1. AlSc (space group Pm-3m), vacancy-mediated bismuth diffusion, on Al's site, paired with a vacancy of Al: PBEsol on r2SCAN geometries (remark: not checked against measurements) solute–vacancy binding energy (positive = attractive) 0.35 eV